Calculated properties

(0001)-oriented wurtzite-type Al0.67Sc0.33N between Ru(0001) electrodes at zero bias (8 cation planes thick, ordered alloy with zigzag chains of the rarer cation, hcp Ru strained to fit the film, abrupt single-domain model, with 2/3 N added for each outermost cation at its top interface, polarized toward the top interface) was studied in PBEsol on r2SCAN+rVV10 geometries (remark: not checked against measurements; includes any change in the interface's reconstruction), where its energy change on adding nitrogen to the stoichiometric interface from N2 at 0 K, no correction applied equals -1.14 eV per N added. an orthorhombic (Pca2_1) ZrO2(111) ferroelectric capacitor with Ru(0001) electrodes at zero bias (6 cation planes thick, hcp Ru strained to fit the film, abrupt single-domain model, polarization counted from cubic fluorite, with 1/2 N added for each outermost cation at its top interface, polarized toward the top interface) was studied in RPBE on r2SCAN+rVV10 geometries (remark: not checked against measurements; includes any change in the interface's reconstruction), where its energy change on adding nitrogen to the stoichiometric interface from N2 at 0 K, no correction applied equals -0.41 eV per N added. Within r2SCAN+rVV10, the IrO2/o-Hf0.5Zr0.5O2/IrO2 stack in short circuit ((001)-oriented Pca2_1 film, O-terminated (100) electrodes) (8 cation planes thick, ordered alloy, rutile IrO2 strained to fit the film, abrupt single-domain model, polarization counted from cubic fluorite, with 1/2 N added for each outermost cation at its top interface, polarized toward the top interface) (remark: not checked against measurements; the reference film became distorted at an interface; includes any change in the interface's reconstruction) is found to have an energy change on adding nitrogen to the stoichiometric interface from N2 at 0 K, no correction applied of 1.72 eV per N added.